DFT results

Crystal	Space group	Functional	C44 [GPa]	Hill-averaged Poisson ratio
SrAuZn2Sn	I4mm	PET-OMat-S (machine-learned potential)	15.25	0.376